At the LAK ΔSCF on r2SCAN geometries level, an O atom (neighbours Zn at 1.88 Å (which has 4 O), In at 2.03 Å (5 O), In at 2.16 Å (5 O); 3.18 Å from the defect) at an O vacancy with one H 3.4 Å away (charge -1; as H on metal; the missing O was bonded to 3 In and 1 Zn; the metals nearest to the vacant site are Zn at 1.6 Å, In at 1.9 Å, In at 1.9 Å, In at 2.8 Å and In at 3.4 Å) in amorphous oxide of In and Zn in the atomic ratio 1:1 (remark: not checked against measurements; a learned potential made the glass; it may ionize in a larger cell; metals trap two of the electrons, and in HSE06 such forms are almost never as stable as charge +1; without the cell's charged background, about 0.2 eV higher per unit of positive charge) shows a core-electron binding energy shift ΔCEBE of O 1s from the O mean in the defect-free film of -0.44 eV.